According to GGA-PBEsol, a single W adatom at a B step (with a triangular microfacet) of Ir(111) (remark: the same calculation in r2SCAN+rVV10 missed its lab check on metal adatoms; the adatom is metastable, as it's lower once it enters or rearranges the surface) has an adsorption energy at the step's foot, from the free atom (negative if bound) of -8.620 eV.